Crystal, Symmetry, System, Theory, Calculated band gap [eV]
rhombohedral BaBiO3, R-3, +1.6% uniaxial strain along [0001], DFT-HSE06, 0.97
Zr4RhGe, I422, -, WC, 0.00
TiNbSi4, P-1, -, DFT-HSE06, 0.00
PdRhIn2, Fm-3m, -, OFR2, 0.00
CuHg2GaSeS3, P1, -, DFT-HSE06, 0.87
Zn2AlIn3O8, R-3m, -, DFT-HSE06, 3.34
Pd2Si3, P63/mmc, on the lattice of Ni2Si3, DFT-r2SCAN, 0.00
calcite-type GaBO3, -, -1.6% uniaxial strain along [0001], HSE06@PBE, 6.14